First-principles data

When a Naᵢ center in ZnTe in P6₄22 is calculated with r2SCAN+rVV10, against HSE06's band edges, the defect's donor level, below the conduction-band bottom is 0.01 eV, the defect's acceptor level, above the valence-band top is 1.42 eV and the defect's deepest level, from the nearer band edge is 0.01 eV. We ran r2SCAN, against HSE06's band edges on a Fe(Te) center in TeSO₄ in Cc and found that its defect's donor level, below the conduction-band bottom is 3.30 eV, its defect's acceptor level, above the valence-band top is 0.89 eV, its defect's deepest level, from the nearer band edge is 1.71 eV, its peak of the defect's emission is 1.64 eV and its defect's classical barrier to capture is 0.81 eV. When a Co(Ga) center in beta-Ga₂O₃ in C2/m is calculated with r2SCAN, against HSE06's band edges, the defect's donor level, below the conduction-band bottom is 2.77 eV, the defect's acceptor level, above the valence-band top is 3.20 eV and the defect's deepest level, from the nearer band edge is 1.41 eV. We ran r2SCAN, against HSE06's band edges on a Ni(Cu) center in Cu₂ZnSiSe₂S₂ in C2 and found that its defect's donor level, below the conduction-band bottom is 1.32 eV, its defect's deepest level, from the nearer band edge is 0.73 eV, its defect's acceptor level, above the valence-band top is 1.74 eV, its defect's classical barrier to capture is 1.89 eV and its peak energy of the acceptor's emission is 1.15 eV.